Calculated properties

At the DFT-r2SCAN level, Y3C4 (P4/mnc, tetragonal) shows a bulk modulus K of 120 GPa.
At the DFT-r2SCAN level, Y2CoOs3Si4 (P4_2/nnm, tetragonal) shows a bulk modulus K of 169 GPa.